Calculated properties

ScP2 [P2_1/c], compare: mixture; PBEsol; V0 (PBEsol) 16.34 Å³ per atom; energy of formation ΔEf (GGA-PBEsol) -1.034 eV atom⁻¹
Ag2InAlSe4 [I-4]; DD-r2SCANH with spin-orbit coupling; energy by which the lowest direct gap exceeds the band gap with the DD-r2SCANH functional 0.00 eV
NaWF7 [Cm]; r²SCAN; total magnetic moment per atom 0.0 μB/atom
MnAl2Te4 [I-42m]; r2SCANh; mass density 4.58 g/cc
Sb2S3 [P2_1/m]; r2SCAN+rVV10; E_form -0.3 eV atom⁻¹ [observed: Sb2S3 (Pnma): formation enthalpy -157.7 kJ/mol (298 K)]
W3AsTe5 [R-3m]; r2SCAN+rVV10; E_form -0.1 eV atom⁻¹
TeO2 [Pc]; r²SCAN; mass density 5.59 g/cc; ΔE vs. competing phases 36 meV atom⁻¹; cohesive energy 3.67 eV atom⁻¹ [observed: TeO2 (P41212): cohesive energy 3.57 eV per atom (heats of formation); TeO2 (paratellurite, P41212): density 6 g/cm³ (293 K)]
La5RhTe4 [R-3m]; r²SCAN; E_form -1.6 eV atom⁻¹
Y4Pt7Ga6 [Im-3m]; r²SCAN; total magnetic moment per atom 0.0 μB/atom
Nb2I7 [C2]; r2SCAN+rVV10; maximum spin polarization of the current over all directions 0.0 %; maximum altermagnetic spin splitting 0.00 eV; mean altermagnetic band splitting 0.000 eV; altermagnetic (AM) stabilisation energy ΔE = min(E_non-AM) − min(EAM) -6.7 meV per magnetic atom
Li4NiFe3O8 [C2/m]; r²SCAN; average volume per atom 9 Å³ per atom
Sr3CoO5 [P63]; r2SCAN+U; calculated Eg^dir 0.85 eV
CuMg3NiO5 [Cm]; r2SCAN+U; calculated Eg^dir 0.58 eV
AgBaSF [P4/nmm]; r²SCAN; mass density 5.83 g/cc; ΔE vs. competing phases -36 meV atom⁻¹; cohesive energy 4.46 eV atom⁻¹
K6AuO2I [Fm-3m]; HSE06; calculated Eg^dir 2.47 eV
Li2ScInBr6 [Cmc2_1]; HSE06; calculated Eg^dir 2.37 eV